Within DFT (r2SCAN), the sulfur-nitrogen pair (S_O–N_O) in monoclinic hafnium oxide (space group P2_1/c) (remark: the host may rearrange around N_O–S_O(+3); a level of N_O–S_O may be missing) is found to have a metastable charge-state transition level (4+/3+) referenced to the VBM of 0.52 eV and a metastable charge-state transition level (3+/2+) referenced to the VBM of 1.03 eV. C on O's site next to Sr on Zr's site in monoclinic ZrO2 (space group P21/c) was studied in hybrid DFT (HSE06) (remark: C_O–Sr_Zr(+4) is lower with its parts further apart; the host may rearrange around C_O–Sr_Zr(+4); C_O–Sr_Zr(+4) may not be converged), where its metastable charge-state transition level (4+/3+) referenced to the VBM equals 3.26 eV and its metastable charge-state transition level (4+/3+) under the CBM equals 1.95 eV.